* a-InGaZnO<sub>4</sub> (low density, 5.53 g/cc), Ga atom (bonded to 4 O at 1.82 to 1.86 Å), defect-free, quenched sample 1: r2SCAN with semicore states (remark: such values missed their lab check; a learned potential made the glass) ⁷¹Ga QCC (C_Q) 13.0 MHz